Formula	Space group	System	Theory	Maximum PM-phase persistent d-shell moment [μB]	Largest instantaneous d-shell magnetic moment [μB]	Quasiparticle mass enhancement 1/Z
Co1 Ru1 Y2	Fm$\bar{3}$m	(110) surface plane, 7.1 Å thin film	PBEsol+DMFT	0.922	1.575	2.033